DFT results

Task: estimate the DFT-HSE06 result for a Si_3≡Si• defect near the interface of the Hf0.5Zr0.5O2/SiO2/Si(001) stack (distance from interface 4 0.7 Å, within Si, underside (001) face adjoining SiO2) (remark: one site in one model).
Answer: total spin magnetic moment (q = 0) 1 μ_B, distance from the Si atom to its nearest bonded neighbour, Si, charge state 0 2.328 Å, IAO atomic charge of Si for the defect in charge state 0 -0.05 e and largest atomic Hirshfeld spin population, on Si, charge state 0 0.55 μ_B

Q: What does DFT-HSE06 give for near-interfacial V_O defect with one F atom added, a-SiO2 on a-InGaZnO4 (at a depth of 1.6 Å in amorphous SiO2 from interface 1) (remark: one site in one model)?
A: The total spin magnetic moment (q = +1) is 0.00 μ_B, the nearest-neighbor distance of the F atom, to Si, charge state +1 is 1.582 Å and the IAO atomic charge of F for the defect in charge state +1 is -0.53 e.

Q: What does DFT-HSE06 give for interstitial oxygen near the interface between amorphous HfO2 and the underlying amorphous InGaZn4O7 (3.3 Å into the amorphous InGaZn4O7 from interface 1, bonded to 1 O + 2 Zn at charge 0, bonded to 1 Hf + 3 Zn at charge -2) (remark: one site in one model; the defect moves or rebonds away from this site; its depth differs with its charge)?
A: The total spin magnetic moment (q = -1) is 1 μ_B, the nearest-neighbor distance of the O atom, to Zn, charge state -1 is 1.897 Å, the IAO atomic charge of O for the defect in charge state -1 is -1.28 e and the largest atomic Hirshfeld spin population, on O, charge state -1 is 0.66 μ_B.

Task: estimate the DFT-HSE06 result for a dangling bond on a Si atom back-bonded to three Si atoms, with F added, near the interface between HfO2 and Si(001) (distance from interface 2 0.7 Å, within Si, underside (001) face adjoining HfO2) (remark: one site in one model; the passivant also bonds to other atoms).
Answer: total spin magnetic moment (q = 0) 0.00 μ_B, nearest-neighbor distance of the F atom, to Si, charge state 0 1.717 Å and IAO atomic charge of F for the defect in charge state 0 -0.50 e

Q: What does DFT-HSE06 give for oxygen vacancy with 2 incorporated hydrogen atoms near the interface of amorphous Al2O3 on amorphous InGaZn4O7 (at a depth of 0.7 Å in amorphous Al2O3 from interface 1) (remark: one site in one model)?
A: The total spin magnetic moment (q = 0) is 0.00 μ_B.

Q: What does DFT-HSE06 give for a freestanding β-phase ZrNCl monolayer with one Cl atom replaced by Zr (remark: such sites, shapes and spins missed their lab check)?
A: The overall spin moment when the charge is +2 is 1 μ_B.

Task: estimate the DFT-HSE06 result for interstitial hydrogen near the interface between amorphous HfO2 and the underlying amorphous SiO2 (z = 2.3 Å into a-SiO2 (z = 0 at interface 2), nearest bonded atoms 1 O at q = +1 and 1 Si at q = -1) (remark: one site in one model; its depth differs with its charge).
Answer: total spin magnetic moment (q = +1) 0.00 μ_B, nearest-neighbor distance of the H atom, to O, charge state +1 0.983 Å and IAO atomic charge of H for the defect in charge state +1 0.40 e

Task: estimate the DFT-HSE06 result for O-vacancy defect near the interface of an amorphous Al2O3 film on amorphous InGa3Zn2O8 (0.4 Å deep in the a-Al2O3 layer measured from interface 2, bonded to 2 Al, 1 Ga and 1 In) (remark: one site in one model).
Answer: total spin magnetic moment (q = +1) 1 μ_B, shortest interatomic distance across the vacant site, Al-Ga, for charge state q = +1 3.10 Å and largest atomic Hirshfeld spin population, on Al, charge state +1 0.26 μ_B